Simulation summary

According to DFT (PBEsol), Ti₅Te₄ (titanium telluride) (I4/m) has a formation energy of -0.75 eV atom⁻¹.
At the LAK level, antifluorite lithia (ε_biax = -1% in the (111) plane) (remark: doubtful) shows a lowest Γ-point phonon frequency excluding acoustic modes (imaginary reported as negative) of 446.3 cm⁻¹.
According to r2SCAN+rVV10, SnReS₂Se₂ (P3m1) (ε_[11-20] = -3%, uniaxial) (remark: doubtful: it includes the strain energy of another functional's geometry) has an E(ε) − E(0) of 6.682 meV/atom.
According to HSE06@PBE, SiGe (R-3m) (+3% uniaxial strain along [11-20], other dimensions held) has a computed electronic band gap of 0.77 eV. Experiment gives Si0.5Ge0.5 (alloy, amorphous) an optical gap of 1.45 eV (film, hydrogenated a-Si,Ge:H, about 50 at.% Ge, glow discharge, Tauc plot).
According to RPBE+D3, wurtzite indium(III) phosphide has a G_VRH of 30.16 GPa, a Hill Young's modulus E_H of 77.57 GPa, a c11 of 103.5 GPa, a c12 of 43.69 GPa and a c13 of 31.44 GPa. In the lab, InP (F-43m) shows a shear modulus of 33 GPa and a Young's modulus of 95 GPa (polycrystal).
At the DFT (PBE) level, Na₄RuPtSb₄ (sodium ruthenium platinum antimonide) (C2/m) (ε_[010] = +0.75%, uniaxial) shows a computed electronic band gap of 0.00 eV.
According to DFT (PBEsol), Sc₂YAlO₆ (scandium yttrium aluminum oxide) (P-6m2) (remark: doubtful) has a directionally averaged hole effective mass (harmonic mean) of 2.627 m_0.
According to DFT (PBE), Ga4P2AsSb (Cm) has an average nearest-neighbor distance at the 4-coordinate Ga site of 2.489 Å.
According to DFT (PBEsol), MgZn₂O₃ (magnesium zinc oxide) (Cm) (Cm-ordered, unlike-pair fraction 39%) has a mass density of 4.748 g/cm3, a mean nearest-neighbour distance of 1.968 Å, a cell length a of 11.82 Å, a lattice parameter b of 3.258 Å, a unit-cell parameter c of 7.610 Å and a lattice parameter β (conventional cell) of 104.2 °.
According to SevenNet-0 (machine-learned potential), SnGe₃Si₂N₈ (Pm) (ε_[010] = -1.6%, uniaxial) has an E(ε) − E(0) of 3.244 meV/atom and a uniaxial normal stress (compression negative) of -5.140 GPa.
At the DFT (PBE) level, W₂MoO₉ (tungsten molybdenum oxide) (Cmmm) (ε_biax = +2% in the (010) plane) shows a mean atomic volume of 15.8 Å³ per atom.
According to PET-OMat-S (machine-learned potential), MgNiCo4O8 (F-43m) has a mean atomic volume of 9.6 Å³ per atom.